Task: estimate the r2SCAN on r2SCAN+rVV10 geometries result for a vacuum-separated HfO<sub>2</sub> (101) slab containing 8 cation planes and constructed from the non-centrosymmetric orthorhombic structure (space group Pca2_1) (polar axis along c, 1 HCl adsorbed on each surface per 36 Å² cell) (remark: not checked against measurements; includes the effect of the field from its faces' net charge; it may have no barrier to the lower form; only metastable).
Answer: slab energy in excess of the bulk crystal and free HCl at 0 K, divided by the total area of both surfaces 0.869 J/m², excess energy over the bulk monoclinic (P21/c) polymorph and free HCl molecules at 0 K 308.5 meV per cation and E<sub>ads</sub> per HCl on the clean slab (negative if exothermic) -2.792 eV

Q: What does LC-ωPBE-D3(BJ)/SMD//B3LYP-D4 give for the breaking of the In-O bond in a cluster model of In<sub>2</sub>O<sub>3</sub>, In(OH)<sub>2</sub>(H<sub>2</sub>O)-OIn(OH)<sub>2</sub>(H<sub>2</sub>O), on reaction with HF<sub>2</sub>⁻ in the aqueous phase (1 M etchant, 3 more waters treated explicitly, bond from the metal to the incoming group forms first) (remark: this method missed its lab check; the change with temperature is unreliable; the metal has fewer neighbors than in many solids, so may react far more easily than its film; the metal may hold too few waters; ωB97M-V's barriers on metals are below measured ones; forms with a further bridge, which can be much lower, were left out)?
A: The log₁₀(k<sub>TST</sub>/s⁻¹) per bond (80 °C, [etchant] = 1 M) is 8.4.